Relaxed structures from a DFT study of these cases:
- a 2-atom Sb cluster on hydroxylated α-Al2O3(0001), with 15.3 bridging OH per nm²
- a single Sb adatom on hydroxylated α-Al2O3(0001), with 15.3 bridging OH per nm²
- a 3-atom Sb cluster on hydroxylated α-Al2O3(0001), with 15.3 bridging OH per nm²
- a 4-atom Sb cluster on hydroxylated α-Al2O3(0001), with 15.3 bridging OH per nm²
- a 5-atom Sb cluster on hydroxylated α-Al2O3(0001), with 15.3 bridging OH per nm²
- a 6-atom Sb cluster on hydroxylated α-Al2O3(0001), with 15.3 bridging OH per nm²

They can include metastable forms and reference structures, such as a clean host or a free molecule. Learned potentials proposed many of the starting structures, and made any amorphous part.

A slab (Al49H21O84Sb4), relaxed in PBEsol with the first 35 atoms held:
158
Lattice="12.5758 0 0 -6.2879 10.891 0 0 0 26" pbc="T T F"
Al 0.001 0 2
Al 8.085 1.556 2
Al 3.594 3.112 2
Al -0.897 4.668 2
Al 7.187 6.224 2
Al 2.696 7.78 2
Al -1.796 9.336 2
O 11.002 0.59 2.137
O 1.299 1.069 2.137
O 3.871 1.453 2.137
O 6.511 2.146 2.137
O 9.383 2.625 2.137
O -0.621 3.009 2.137
O 2.019 3.702 2.137
O 4.892 4.181 2.137
O 7.464 4.565 2.137
O -2.472 5.258 2.137
O 0.401 5.737 2.137
O 2.972 6.121 2.137
O 5.612 6.814 2.137
O -4.091 7.293 2.137
O -1.519 7.677 2.137
O 1.121 8.369 2.137
O 3.994 8.848 2.137
O 6.565 9.233 2.137
O -3.37 9.925 2.137
O -0.498 10.404 2.137
O 2.074 10.788 2.137
Al 5.39 1.038 3.002
Al 0.899 2.594 3.002
Al 8.984 4.149 3.002
Al 4.492 5.705 3.002
Al 0.001 7.261 3.002
Al -4.49 8.817 3.002
Al 3.594 10.373 3.002
Al 2.695 0.519 3.292
Al 10.78 2.075 3.292
Al 6.289 3.631 3.292
Al 1.797 5.187 3.291
Al -2.694 6.743 3.291
Al 5.391 8.299 3.291
Al 0.899 9.854 3.291
O 4.274 0.067 4.29
O 6.787 0.558 4.288
O 9.6 0.932 4.289
O -0.217 1.623 4.291
O 2.296 2.113 4.287
O 5.109 2.489 4.288
O 7.867 3.179 4.291
O 10.381 3.67 4.288
O 0.617 4.044 4.287
O 3.376 4.734 4.289
O 5.889 5.225 4.288
O 8.701 5.6 4.288
O -1.116 6.29 4.289
O 1.397 6.781 4.286
O 4.21 7.156 4.286
O 6.969 7.846 4.29
O -3.094 8.337 4.287
O -0.282 8.712 4.288
O 2.478 9.402 4.288
O 4.991 9.893 4.288
O -4.772 10.268 4.288
Al 8.086 1.554 5.165
Al 3.595 3.11 5.165
Al -0.897 4.667 5.165
Al 7.188 6.222 5.165
Al 2.696 7.777 5.161
Al -1.795 9.333 5.165
Al -6.286 10.889 5.166
Al 5.387 1.038 5.623
Al 0.895 2.593 5.623
Al 8.98 4.149 5.623
Al 4.489 5.705 5.622
Al -0.003 7.262 5.622
Al -4.495 8.817 5.623
Al 3.59 10.372 5.622
O 8.361 0.121 6.483
O 11.185 0.476 6.49
O 1.111 0.964 6.485
O 3.869 1.679 6.482
O 6.694 2.033 6.488
O 9.196 2.52 6.486
O -0.623 3.233 6.483
O 2.203 3.59 6.488
O 4.705 4.076 6.485
O 7.462 4.789 6.482
O -2.289 5.143 6.492
O 0.211 5.63 6.481
O 2.969 6.344 6.474
O 5.796 6.7 6.488
O 8.299 7.187 6.484
O -1.521 7.901 6.481
O 1.306 8.259 6.484
O 3.807 8.743 6.485
O 6.563 9.457 6.482
O -3.187 9.811 6.489
O -0.685 10.298 6.485
Al 2.695 0.518 7.408
Al 10.781 2.073 7.408
Al 6.289 3.629 7.408
Al 1.795 5.185 7.406
Al -2.695 6.741 7.406
Al 5.392 8.296 7.41
Al 0.897 9.852 7.407
Al 7.163 6.244 7.75
Al 2.675 7.797 7.74
Al 12.552 0.02 7.752
Al 8.061 1.576 7.751
Al 3.569 3.134 7.75
Al -0.919 4.686 7.752
Al -1.821 9.357 7.751
O 6.93 0.437 8.642
O 9.607 1.083 8.599
O 2.443 1.994 8.647
O 5.115 2.641 8.597
O 0.625 4.202 8.604
O 6.039 5.104 8.649
O 8.71 5.753 8.6
O 1.53 6.668 8.613
H -0.545 6.847 8.644
O 4.218 7.3 8.586
O -2.946 8.216 8.648
O -0.273 8.862 8.591
O 5.135 9.771 8.647
O -4.765 10.419 8.597
H 4.84 0.617 8.672
O -0.417 1.551 8.661
H 0.349 2.175 8.672
O 7.667 3.106 8.662
O -2.046 3.548 8.651
H 8.433 3.729 8.673
O 3.176 4.666 8.66
H 3.937 5.297 8.666
O -1.311 6.222 8.66
O 6.769 7.773 8.661
H 7.534 8.398 8.672
O 2.281 9.326 8.663
H 3.048 9.952 8.671
O -2.216 10.887 8.66
H 2.899 1.668 9.442
H -1.583 3.222 9.442
H 6.498 4.779 9.441
H -2.489 7.897 9.445
H 5.581 9.44 9.445
H 7.363 0.119 9.451
H 9.769 1.395 9.5
H 5.28 2.948 9.499
H 0.794 4.502 9.512
H 8.863 6.069 9.5
H 1.931 6.368 9.45
H 4.365 7.558 9.509
H -0.105 9.119 9.51
H -4.602 10.721 9.501
Sb 0.028 6.616 11.907
Sb 2.156 8.467 11.86
Sb 2.7 5.698 12.069
Sb 1.546 7.071 14.252

A slab (Al49H21O84Sb4), relaxed in rev-vdW-DF2 with the first 35 atoms held:
158
Lattice="12.5758 0 0 -6.2879 10.891 0 0 0 26" pbc="T T F"
Al 0.001 0 2
Al 8.085 1.556 2
Al 3.594 3.112 2
Al -0.897 4.668 2
Al 7.187 6.224 2
Al 2.696 7.78 2
Al -1.796 9.336 2
O 11.002 0.59 2.137
O 1.299 1.069 2.137
O 3.871 1.453 2.137
O 6.511 2.146 2.137
O 9.383 2.625 2.137
O -0.621 3.009 2.137
O 2.019 3.702 2.137
O 4.892 4.181 2.137
O 7.464 4.565 2.137
O -2.472 5.258 2.137
O 0.401 5.737 2.137
O 2.972 6.121 2.137
O 5.612 6.814 2.137
O -4.091 7.293 2.137
O -1.519 7.677 2.137
O 1.121 8.369 2.137
O 3.994 8.848 2.137
O 6.565 9.233 2.137
O -3.37 9.925 2.137
O -0.498 10.404 2.137
O 2.074 10.788 2.137
Al 5.39 1.038 3.002
Al 0.899 2.594 3.002
Al 8.984 4.149 3.002
Al 4.492 5.705 3.002
Al 0.001 7.261 3.002
Al -4.49 8.817 3.002
Al 3.594 10.373 3.002
Al 2.695 0.519 3.301
Al 10.78 2.075 3.3
Al 6.289 3.631 3.3
Al 1.797 5.187 3.3
Al -2.694 6.743 3.3
Al 5.391 8.299 3.3
Al 0.899 9.854 3.3
O 4.273 0.067 4.301
O 6.788 0.556 4.299
O 9.599 0.934 4.299
O -0.219 1.622 4.301
O 2.297 2.112 4.298
O 5.108 2.49 4.299
O 7.866 3.178 4.301
O 10.381 3.668 4.299
O 0.617 4.045 4.298
O 3.375 4.734 4.3
O 5.891 5.224 4.298
O 8.703 5.601 4.3
O -1.118 6.291 4.3
O 1.398 6.78 4.295
O 4.211 7.157 4.297
O 6.968 7.846 4.301
O -3.093 8.336 4.298
O -0.282 8.713 4.298
O 2.477 9.403 4.299
O 4.992 9.892 4.299
O -4.773 10.269 4.299
Al 8.085 1.554 5.179
Al 3.594 3.111 5.178
Al -0.897 4.666 5.178
Al 7.188 6.222 5.178
Al 2.696 7.778 5.173
Al -1.796 9.334 5.178
Al -6.287 10.889 5.18
Al 5.386 1.038 5.641
Al 0.895 2.593 5.64
Al 8.98 4.149 5.641
Al 4.49 5.706 5.639
Al -0.003 7.262 5.639
Al -4.495 8.818 5.641
Al 3.591 10.374 5.64
O 8.358 0.119 6.504
O 11.184 0.48 6.508
O 1.114 0.963 6.505
O 3.865 1.676 6.502
O 6.693 2.035 6.508
O 9.2 2.518 6.505
O -0.625 3.231 6.503
O 2.202 3.591 6.505
O 4.708 4.076 6.505
O 7.461 4.787 6.503
O -2.29 5.149 6.507
O 0.213 5.629 6.499
O 2.968 6.342 6.493
O 5.797 6.705 6.505
O 8.301 7.187 6.504
O -1.524 7.898 6.501
O 1.306 8.266 6.498
O 3.809 8.743 6.504
O 6.56 9.454 6.503
O -3.188 9.817 6.506
O -0.683 10.298 6.503
Al 2.696 0.519 7.438
Al 10.782 2.074 7.438
Al 6.29 3.629 7.436
Al 1.796 5.185 7.431
Al -2.695 6.742 7.435
Al 5.391 8.296 7.439
Al 0.897 9.853 7.435
Al 12.552 0.02 7.777
Al 8.062 1.577 7.776
Al 3.57 3.134 7.775
Al -0.92 4.687 7.775
Al 7.163 6.244 7.775
Al 2.675 7.797 7.762
Al -1.821 9.357 7.775
O 9.605 1.084 8.63
O 5.114 2.642 8.628
O 0.624 4.199 8.627
O 8.708 5.753 8.629
O 1.523 6.675 8.634
O 4.214 7.302 8.616
O -0.275 8.863 8.621
O -4.768 10.421 8.629
O 6.925 0.445 8.668
H 4.837 0.611 8.715
O -0.418 1.546 8.694
O 2.436 2.004 8.673
H 0.345 2.167 8.717
O 7.666 3.101 8.694
O -2.052 3.558 8.678
H 8.429 3.723 8.718
O 3.175 4.663 8.687
O 6.03 5.112 8.674
H 3.934 5.291 8.703
O -1.311 6.219 8.688
H -0.547 6.843 8.679
O 6.769 7.77 8.692
O -2.953 8.225 8.673
H 7.531 8.393 8.715
O 2.283 9.324 8.689
O 5.128 9.779 8.673
H 3.047 9.946 8.708
O -2.216 10.882 8.693
H 7.311 0.158 9.51
H 9.769 1.365 9.541
H 2.846 1.708 9.502
H 5.28 2.917 9.54
H -1.634 3.261 9.503
H 0.793 4.467 9.544
H 6.444 4.818 9.502
H 8.863 6.038 9.54
H 1.876 6.404 9.499
H 4.367 7.531 9.545
H -2.543 7.936 9.504
H -0.11 9.095 9.547
H 5.528 9.478 9.505
H -4.602 10.691 9.542
Sb 2.153 8.487 11.916
Sb 0.002 6.614 11.971
Sb 2.704 5.688 12.108
Sb 1.553 7.066 14.327

A slab (Al49H21O84Sb5, net moment 1 μB), relaxed in r2SCAN+rVV10 with the first 35 atoms held:
159
Lattice="12.5758 0 0 -6.2879 10.891 0 0 0 26" pbc="T T F"
Al 0.001 0 2
Al 8.085 1.556 2
Al 3.594 3.112 2
Al -0.897 4.668 2
Al 7.187 6.224 2
Al 2.696 7.78 2
Al -1.796 9.336 2
O 11.002 0.59 2.137
O 1.299 1.069 2.137
O 3.871 1.453 2.137
O 6.511 2.146 2.137
O 9.383 2.625 2.137
O -0.621 3.009 2.137
O 2.019 3.702 2.137
O 4.892 4.181 2.137
O 7.464 4.565 2.137
O -2.472 5.258 2.137
O 0.401 5.737 2.137
O 2.972 6.121 2.137
O 5.612 6.814 2.137
O -4.091 7.293 2.137
O -1.519 7.677 2.137
O 1.121 8.369 2.137
O 3.994 8.848 2.137
O 6.565 9.233 2.137
O -3.37 9.925 2.137
O -0.498 10.404 2.137
O 2.074 10.788 2.137
Al 5.39 1.038 3.002
Al 0.899 2.594 3.002
Al 8.984 4.149 3.002
Al 4.492 5.705 3.002
Al 0.001 7.261 3.002
Al -4.49 8.817 3.002
Al 3.594 10.373 3.002
Al 2.695 0.52 3.281
Al 10.779 2.075 3.28
Al 6.289 3.632 3.282
Al 1.797 5.188 3.281
Al -2.694 6.741 3.282
Al 5.39 8.297 3.282
Al 0.901 9.853 3.28
O 4.273 0.066 4.283
O 6.785 0.557 4.28
O 9.598 0.932 4.276
O -0.216 1.622 4.279
O 2.3 2.113 4.282
O 5.101 2.486 4.283
O 7.868 3.176 4.279
O 10.382 3.67 4.277
O 0.614 4.043 4.278
O 3.378 4.733 4.28
O 5.89 5.226 4.279
O 8.699 5.6 4.277
O -1.114 6.289 4.279
O 1.399 6.781 4.276
O 4.209 7.155 4.279
O 6.97 7.847 4.281
O -3.093 8.345 4.285
O -0.282 8.714 4.277
O 2.481 9.399 4.278
O 4.994 9.894 4.278
O -4.772 10.269 4.284
Al -0.001 0 5.146
Al -1.789 9.335 5.143
Al 8.087 1.553 5.15
Al 3.591 3.115 5.151
Al -0.899 4.666 5.153
Al 7.188 6.223 5.153
Al 2.697 7.776 5.152
Al 5.389 1.04 5.612
Al 0.892 2.601 5.611
Al 8.978 4.147 5.613
Al 4.489 5.706 5.616
Al 0.003 7.255 5.611
Al -4.491 8.819 5.619
Al 3.59 10.37 5.612
O -1.525 7.896 6.448
O 8.357 0.119 6.453
O 11.184 0.477 6.465
O 1.105 0.967 6.46
O 3.873 1.659 6.491
O 6.692 2.037 6.463
O 9.195 2.516 6.464
O -0.625 3.23 6.466
O 2.207 3.589 6.465
O 4.707 4.069 6.467
O 7.462 4.787 6.465
O -2.291 5.141 6.464
O 0.214 5.625 6.462
O 2.97 6.341 6.465
O 5.796 6.701 6.469
O 8.295 7.184 6.457
O 1.31 8.259 6.453
O 3.812 8.741 6.464
O 6.569 9.458 6.471
O -3.183 9.836 6.497
O -0.698 10.3 6.476
Al 2.666 0.533 7.38
Al 10.774 2.073 7.394
Al 6.296 3.627 7.392
Al 1.795 5.185 7.4
Al -2.701 6.729 7.39
Al 5.39 8.294 7.395
Al 0.909 9.847 7.386
Al 12.543 0.018 7.713
Al 8.061 1.571 7.722
Al 3.58 3.142 7.723
Al -0.922 4.687 7.726
Al 7.163 6.241 7.728
Al 2.675 7.796 7.725
Al -1.795 9.309 7.704
O -2.966 8.23 8.546
O 6.91 0.444 8.56
H 4.927 0.567 8.648
O 9.6 1.091 8.563
O -0.423 1.539 8.626
O 2.444 2.003 8.579
H 0.31 2.179 8.635
O 5.11 2.651 8.587
O 7.66 3.09 8.629
O 10.522 3.553 8.602
O 0.615 4.212 8.582
O 3.167 4.648 8.633
O 6.039 5.104 8.613
O 8.7 5.773 8.578
O -1.33 6.208 8.615
O 1.535 6.67 8.586
O 4.214 7.32 8.57
O 6.763 7.765 8.628
O -0.263 8.864 8.552
O 2.27 9.317 8.615
O 5.145 9.778 8.612
O -4.768 10.477 8.608
H 8.414 3.703 8.661
H 3.905 5.279 8.672
H -0.586 6.832 8.66
H 7.528 8.365 8.658
H 3.011 9.943 8.664
O -2.135 10.852 8.742
H 6.437 4.838 9.445
H 5.53 9.493 9.445
H 1.526 0.008 9.471
H 7.172 0.195 9.459
H 9.75 1.306 9.483
H 2.673 1.858 9.502
H 5.258 2.968 9.479
H -1.695 3.289 9.453
H 0.761 4.503 9.484
H 8.873 6.048 9.482
H 1.808 6.451 9.481
H 4.37 7.561 9.483
H -2.739 7.998 9.458
H -0.061 9.096 9.464
Sb 3.87 0.026 11.089
Sb -3.214 8.368 11.961
Sb 0.227 10.746 11.99
Sb -0.504 8.114 12.277
Sb 1.001 5.97 12.567

A slab (Al49H21O84Sb5, net moment 1 μB), relaxed in r2SCAN+rVV10 with the first 35 atoms held:
159
Lattice="12.5758 0 0 -6.2879 10.891 0 0 0 26" pbc="T T F"
Al 0.001 0 2
Al 8.085 1.556 2
Al 3.594 3.112 2
Al -0.897 4.668 2
Al 7.187 6.224 2
Al 2.696 7.78 2
Al -1.796 9.336 2
O 11.002 0.59 2.137
O 1.299 1.069 2.137
O 3.871 1.453 2.137
O 6.511 2.146 2.137
O 9.383 2.625 2.137
O -0.621 3.009 2.137
O 2.019 3.702 2.137
O 4.892 4.181 2.137
O 7.464 4.565 2.137
O -2.472 5.258 2.137
O 0.401 5.737 2.137
O 2.972 6.121 2.137
O 5.612 6.814 2.137
O -4.091 7.293 2.137
O -1.519 7.677 2.137
O 1.121 8.369 2.137
O 3.994 8.848 2.137
O 6.565 9.233 2.137
O -3.37 9.925 2.137
O -0.498 10.404 2.137
O 2.074 10.788 2.137
Al 5.39 1.038 3.002
Al 0.899 2.594 3.002
Al 8.984 4.149 3.002
Al 4.492 5.705 3.002
Al 0.001 7.261 3.002
Al -4.49 8.817 3.002
Al 3.594 10.373 3.002
Al 2.695 0.519 3.281
Al 10.78 2.074 3.281
Al 6.289 3.63 3.281
Al 1.798 5.187 3.28
Al -2.695 6.743 3.28
Al 5.39 8.299 3.28
Al 0.899 9.855 3.282
O 4.277 0.066 4.279
O 6.789 0.559 4.279
O 9.597 0.933 4.279
O -0.216 1.622 4.279
O 2.298 2.114 4.277
O 5.107 2.488 4.279
O 7.868 3.179 4.282
O 10.381 3.675 4.283
O 0.616 4.047 4.278
O 3.378 4.732 4.279
O 5.892 5.226 4.278
O 8.702 5.6 4.282
O -1.116 6.288 4.284
O 1.396 6.781 4.281
O 4.207 7.156 4.278
O 6.97 7.845 4.278
O -3.091 8.337 4.278
O -0.285 8.71 4.281
O 2.477 9.4 4.281
O 4.991 9.893 4.277
O -4.776 10.268 4.277
Al -0.894 4.667 5.146
Al 7.186 6.223 5.146
Al -1.796 9.336 5.148
Al 8.086 1.555 5.154
Al 3.596 3.11 5.151
Al 2.697 7.777 5.152
Al 6.287 10.889 5.151
Al 5.389 1.038 5.614
Al 0.899 2.591 5.611
Al 8.981 4.151 5.616
Al 4.488 5.704 5.612
Al -0.002 7.262 5.612
Al -4.496 8.822 5.61
Al 3.589 10.371 5.613
O 8.36 0.12 6.466
O 11.184 0.476 6.463
O 1.113 0.963 6.463
O 3.869 1.675 6.463
O 6.695 2.034 6.471
O 9.196 2.519 6.463
O -0.626 3.231 6.452
O 2.206 3.589 6.46
O 4.71 4.074 6.465
O 7.466 4.789 6.47
O -2.29 5.157 6.494
O 0.206 5.631 6.476
O 2.968 6.343 6.458
O 5.794 6.7 6.464
O 8.292 7.188 6.456
O -1.52 7.889 6.476
O 1.302 8.258 6.468
O 3.805 8.741 6.465
O 6.562 9.455 6.462
O -3.182 9.819 6.456
O -0.681 10.296 6.466
Al 2.695 0.518 7.389
Al 10.777 2.066 7.385
Al 6.29 3.627 7.394
Al 1.805 5.182 7.388
Al -2.717 6.753 7.384
Al 5.387 8.297 7.39
Al 0.903 9.851 7.394
Al 12.553 0.019 7.723
Al 8.063 1.575 7.729
Al 3.574 3.13 7.723
Al -0.902 4.66 7.711
Al 7.155 6.241 7.714
Al 2.673 7.797 7.725
Al -1.814 9.362 7.717
O 6.937 0.44 8.612
O 9.604 1.105 8.573
O -0.427 1.541 8.616
O 2.444 2.001 8.604
O 5.113 2.654 8.57
O 7.662 3.097 8.632
O -2.045 3.56 8.586
O 0.633 4.202 8.556
O 3.171 4.652 8.618
O 6.04 5.111 8.611
O 8.698 5.804 8.609
O 1.534 6.667 8.587
H -0.515 6.832 8.632
O 4.212 7.318 8.565
O 6.762 7.765 8.621
O -2.96 8.233 8.557
H 7.505 8.393 8.632
O -0.283 8.876 8.581
O 2.271 9.317 8.629
O 5.136 9.778 8.604
O -4.77 10.435 8.567
O -2.222 10.875 8.628
H 4.814 0.604 8.659
H 0.323 2.158 8.652
H 8.42 3.704 8.67
H 3.918 5.273 8.657
O -1.274 6.21 8.678
H 3.025 9.931 8.658
H 7.326 0.167 9.447
H 2.814 1.729 9.447
H -1.704 3.262 9.439
H 6.43 4.833 9.443
H 1.864 6.376 9.445
H 5.506 9.505 9.447
H 9.782 1.361 9.48
H 5.277 2.904 9.479
H 0.859 4.34 9.48
H 8.724 6.228 9.471
H 4.375 7.547 9.48
H -2.757 8.09 9.489
H -0.143 9.171 9.481
H -4.604 10.678 9.478
Sb -1.426 5.988 11.22
Sb 10.287 3.477 12.082
Sb 1.224 5.821 12.075
Sb -2.889 7.939 12.242
Sb 0.262 3.466 13.044

A slab (Al49H21O84Sb5, net moment 1 μB), relaxed in r2SCAN+rVV10 with the first 35 atoms held:
159
Lattice="12.5758 0 0 -6.2879 10.891 0 0 0 26" pbc="T T F"
Al 0.001 0 2
Al 8.085 1.556 2
Al 3.594 3.112 2
Al -0.897 4.668 2
Al 7.187 6.224 2
Al 2.696 7.78 2
Al -1.796 9.336 2
O 11.002 0.59 2.137
O 1.299 1.069 2.137
O 3.871 1.453 2.137
O 6.511 2.146 2.137
O 9.383 2.625 2.137
O -0.621 3.009 2.137
O 2.019 3.702 2.137
O 4.892 4.181 2.137
O 7.464 4.565 2.137
O -2.472 5.258 2.137
O 0.401 5.737 2.137
O 2.972 6.121 2.137
O 5.612 6.814 2.137
O -4.091 7.293 2.137
O -1.519 7.677 2.137
O 1.121 8.369 2.137
O 3.994 8.848 2.137
O 6.565 9.233 2.137
O -3.37 9.925 2.137
O -0.498 10.404 2.137
O 2.074 10.788 2.137
Al 5.39 1.038 3.002
Al 0.899 2.594 3.002
Al 8.984 4.149 3.002
Al 4.492 5.705 3.002
Al 0.001 7.261 3.002
Al -4.49 8.817 3.002
Al 3.594 10.373 3.002
Al 2.695 0.52 3.283
Al 10.78 2.075 3.282
Al 6.291 3.63 3.28
Al 1.798 5.186 3.281
Al -2.696 6.744 3.28
Al 5.391 8.298 3.282
Al 0.9 9.854 3.28
O 4.277 0.067 4.28
O 6.793 0.555 4.276
O 9.6 0.931 4.28
O -0.218 1.627 4.282
O 2.298 2.121 4.282
O 5.112 2.489 4.278
O 7.872 3.175 4.279
O 10.382 3.672 4.279
O 0.617 4.045 4.283
O 3.379 4.728 4.284
O 5.891 5.222 4.279
O 8.697 5.602 4.278
O -1.117 6.292 4.279
O 1.4 6.779 4.275
O 4.206 7.152 4.28
O 6.969 7.848 4.278
O -3.094 8.341 4.278
O -0.285 8.711 4.278
O 2.483 9.398 4.277
O 4.995 9.894 4.282
O -4.778 10.27 4.28
Al -0.9 4.672 5.148
Al 2.694 7.776 5.145
Al 0 0.008 5.158
Al 8.09 1.553 5.154
Al 3.603 3.107 5.151
Al 7.186 6.226 5.152
Al -1.798 9.337 5.151
Al 5.399 1.032 5.61
Al 0.897 2.604 5.618
Al 8.981 4.147 5.611
Al 4.496 5.695 5.614
Al -0.008 7.266 5.607
Al -4.497 8.825 5.611
Al 3.603 10.365 5.612
O 0.207 5.632 6.448
O 1.313 8.249 6.448
O 8.373 0.093 6.468
O 11.189 0.477 6.475
O 1.114 0.97 6.454
O 3.876 1.682 6.451
O 6.711 2.011 6.463
O 9.2 2.514 6.466
O -0.624 3.251 6.472
O 2.209 3.602 6.496
O 4.708 4.068 6.484
O 7.466 4.771 6.464
O -2.299 5.158 6.467
O 2.972 6.314 6.474
O 5.801 6.693 6.455
O 8.285 7.195 6.464
O -1.53 7.913 6.463
O 3.81 8.73 6.469
O 6.563 9.455 6.477
O -3.189 9.825 6.468
O -0.672 10.293 6.46
Al 2.699 0.543 7.389
Al 10.787 2.095 7.386
Al 6.321 3.599 7.4
Al 1.768 5.179 7.389
Al -2.712 6.775 7.381
Al 5.401 8.285 7.382
Al 0.91 9.823 7.388
Al 0.016 0.027 7.733
Al 8.095 1.512 7.728
Al 3.607 3.112 7.723
Al -0.927 4.721 7.715
Al 7.169 6.2 7.726
Al 2.683 7.753 7.711
Al -1.801 9.38 7.721
O 1.534 6.646 8.542
O 4.089 0.011 8.601
O 6.966 0.394 8.608
H 4.83 0.637 8.633
O 9.643 1.22 8.629
O -0.416 1.572 8.592
O 2.438 2.032 8.567
O 5.142 2.619 8.556
O 7.66 3.022 8.633
O 10.468 3.637 8.606
O 0.597 4.247 8.601
O 6.039 5.076 8.57
O 8.717 5.92 8.62
O -1.329 6.258 8.594
H -0.587 6.886 8.624
O 4.23 7.316 8.555
O 6.728 7.726 8.626
O -3.013 8.316 8.6
O -0.28 8.858 8.562
O 2.259 9.247 8.644
O 5.111 9.82 8.614
O -4.746 10.569 8.632
H 0.345 2.17 8.663
H 8.495 3.499 8.709
O 3.22 4.632 8.724
H 3.961 5.276 8.691
H 7.572 8.187 8.697
H 3.086 9.741 8.692
H 10.088 0.411 8.898
H 9.128 5.11 8.93
H -4.321 9.742 8.877
H 2.641 1.653 9.426
H -1.821 3.258 9.442
H -2.749 7.93 9.441
H 7.322 0.154 9.466
H 5.377 2.788 9.469
H 0.657 4.647 9.474
H 6.258 4.947 9.501
H 1.635 6.533 9.498
H 4.402 7.507 9.48
H -0.111 9.081 9.478
H 5.445 9.553 9.479
Sb 3.021 4.023 11.17
Sb 5.4 5.087 12.133
Sb 1.29 6.008 12.077
Sb 4.276 9.828 12.258
Sb 3.732 7.251 12.387

A slab (Al49H21O84Sb5, net moment 1 μB), relaxed in r2SCAN+rVV10 with the first 35 atoms held:
159
Lattice="12.5758 0 0 -6.2879 10.891 0 0 0 26" pbc="T T F"
Al 0.001 0 2
Al 8.085 1.556 2
Al 3.594 3.112 2
Al -0.897 4.668 2
Al 7.187 6.224 2
Al 2.696 7.78 2
Al -1.796 9.336 2
O 11.002 0.59 2.137
O 1.299 1.069 2.137
O 3.871 1.453 2.137
O 6.511 2.146 2.137
O 9.383 2.625 2.137
O -0.621 3.009 2.137
O 2.019 3.702 2.137
O 4.892 4.181 2.137
O 7.464 4.565 2.137
O -2.472 5.258 2.137
O 0.401 5.737 2.137
O 2.972 6.121 2.137
O 5.612 6.814 2.137
O -4.091 7.293 2.137
O -1.519 7.677 2.137
O 1.121 8.369 2.137
O 3.994 8.848 2.137
O 6.565 9.233 2.137
O -3.37 9.925 2.137
O -0.498 10.404 2.137
O 2.074 10.788 2.137
Al 5.39 1.038 3.002
Al 0.899 2.594 3.002
Al 8.984 4.149 3.002
Al 4.492 5.705 3.002
Al 0.001 7.261 3.002
Al -4.49 8.817 3.002
Al 3.594 10.373 3.002
Al 2.695 0.519 3.279
Al 10.78 2.075 3.279
Al 6.289 3.631 3.279
Al 1.797 5.187 3.28
Al -2.693 6.742 3.279
Al 5.39 8.299 3.279
Al 0.899 9.854 3.279
O 4.275 0.065 4.281
O 6.788 0.56 4.277
O 9.597 0.933 4.278
O -0.215 1.622 4.279
O 2.297 2.115 4.279
O 5.106 2.489 4.279
O 7.868 3.177 4.279
O 10.382 3.671 4.278
O 0.615 4.044 4.279
O 3.377 4.733 4.281
O 5.89 5.227 4.278
O 8.7 5.6 4.278
O -1.114 6.289 4.281
O 1.399 6.783 4.278
O 4.208 7.156 4.279
O 6.97 7.844 4.28
O -3.092 8.339 4.278
O -0.284 8.712 4.279
O 2.478 9.4 4.279
O 4.992 9.895 4.277
O -4.775 10.268 4.278
Al 7.188 6.222 5.148
Al 0.001 -0.001 5.15
Al 8.085 1.555 5.151
Al 3.594 3.11 5.154
Al -0.896 4.666 5.153
Al 2.695 7.779 5.15
Al -1.794 9.334 5.153
Al 5.387 1.038 5.611
Al 0.897 2.594 5.612
Al 8.982 4.149 5.609
Al 4.488 5.705 5.61
Al -0.002 7.261 5.611
Al -4.492 8.818 5.609
Al 3.589 10.376 5.609
O 8.357 0.119 6.461
O 11.188 0.48 6.463
O 1.113 0.964 6.467
O 3.869 1.677 6.465
O 6.693 2.034 6.467
O 9.195 2.52 6.463
O -0.622 3.232 6.465
O 2.203 3.589 6.47
O 4.705 4.078 6.468
O 7.462 4.788 6.462
O -2.287 5.145 6.468
O 0.214 5.632 6.468
O 2.97 6.344 6.463
O 5.797 6.7 6.47
O 8.3 7.187 6.465
O -1.52 7.9 6.465
O 1.304 8.256 6.469
O 3.804 8.744 6.461
O 6.563 9.455 6.46
O -3.186 9.812 6.469
O -0.685 10.3 6.467
Al 2.697 0.518 7.391
Al 10.779 2.073 7.389
Al 6.288 3.629 7.387
Al 1.798 5.184 7.392
Al -2.69 6.741 7.388
Al 5.385 8.299 7.38
Al 0.899 9.852 7.39
Al 12.556 0.021 7.72
Al 8.06 1.576 7.721
Al 3.571 3.131 7.726
Al -0.919 4.686 7.725
Al 7.17 6.238 7.714
Al 2.672 7.796 7.72
Al -1.818 9.355 7.724
O 6.941 0.442 8.613
O 9.604 1.101 8.553
O -0.424 1.537 8.635
O 2.445 1.997 8.611
O 5.114 2.66 8.57
O 7.662 3.099 8.626
O -2.048 3.555 8.607
H 8.423 3.704 8.646
O 0.622 4.21 8.571
O 3.171 4.652 8.631
O 6.052 5.116 8.624
O 8.709 5.767 8.565
O -1.32 6.209 8.63
O 1.551 6.666 8.614
O 4.218 7.325 8.564
O 6.779 7.775 8.61
O -2.942 8.221 8.615
H 7.527 8.401 8.614
O -0.277 8.879 8.572
O 2.275 9.319 8.629
O 5.133 9.779 8.59
H 3.028 9.935 8.642
O -4.768 10.428 8.563
O -2.22 10.876 8.63
H 4.821 0.6 8.656
H 0.329 2.152 8.661
H 3.922 5.269 8.661
H -0.565 6.821 8.655
H 7.341 0.168 9.442
H 2.828 1.712 9.444
H -1.671 3.266 9.442
H 6.476 4.799 9.426
H 1.947 6.385 9.443
H -2.537 7.931 9.436
H 9.767 1.312 9.474
H 5.276 2.919 9.477
H 0.787 4.471 9.477
H 8.89 6.001 9.476
H 4.351 7.603 9.474
H -0.116 9.152 9.475
H 5.475 9.532 9.454
H -4.6 10.662 9.477
Sb 6.568 7.562 11.551
Sb 3.856 10.643 11.907
Sb -5.936 10.322 12.33
Sb 3.837 7.854 12.408
Sb 6.003 8.271 14.24
